Calculated properties

Task: estimate the r2SCAN+rVV10 result for orthorhombic Cs2Ag2PaTe4 in C222, no. 21 (remark: the magnetic order is undecided).
Answer: maximum atomic magnetic moment μ_max 0.87 Bohr magnetons, magnetization 0.00 T and energy advantage of parallel spin alignment over the best alternative arrangement 0.0 meV per magnetic atom

Q: What does r2SCAN+U give for NiIr2O5 in C2/m (remark: the magnetic order is undecided)?
A: The maximum atomic magnetic moment μ_max is 1.65 Bohr magnetons, the magnetization is 0.05 T, the spin polarization ratio at the Fermi energy (absolute value) is 2 % and the energy advantage of parallel spin alignment over the best alternative arrangement is -88 meV per magnetic atom.